DFT results

With r2SCAN meta-GGA, we obtain for CaHOF (100) (Pmn21, No. 31) (10.6 Å thick) an electron affinity of 1.11 eV.

With BEEF-vdW, we obtain for Cu6InSn (P-6m2, No. 187) a density of states within about 0.2 eV of the Fermi level of 0.301 states/eV per atom.

Calculations on Ca2CrNbO6 (010) (P21/c, No. 14) (8.2 Å thick) with DFT (PBEsol) (remark: not the ground state) yield a surface energy of 1.43 J/m2.

With PET-OMAD-S (machine-learned potential), we obtain for Ge-site Si in LaYGeSe (R3m, No. 160) (sublattice concentration 1/7) a substitution energy of 0.39 eV.

Calculations on CdPd8Te6 (Cm, No. 8) (short dopant–dopant distance) with HSE12s (remark: doubtful: it includes the strain energy of another functional's geometry) yield an interaction energy of the pair (negative for attraction) of 0.288 eV.

Calculations on a neutral Mg vacancy in Mg2Au4AgAl (R-3m, No. 166) (32-atom supercell, referenced to the pure elements) with DFT (PBEsol) yield a defect formation energy of 1.51 eV.

With HSEsol, we obtain for a neutral Al vacancy (6-fold site) in La3Ag2Al7 (R-3m, No. 166) (48 atoms/cell) a density of states within about 0.4 eV of the Fermi level of 0.377 states/eV per atom.

Calculations on a neutral Sr vacancy in SrPb2SnTe4 (P4/mmm) (32-atom cell) with r2SCAN meta-GGA yield a calculated widest gap near the Fermi level of 0.833 eV and a calculated gap between filled and empty levels of 0.000 eV.